compound & space group & theory & electron band mass [m₀] \\
\hline
CsNaTlPO4 & I-4 & PBEsol & 1.93 \\
MgPSe3 & R-3 & rev-vdW-DF2 & 0.59 \\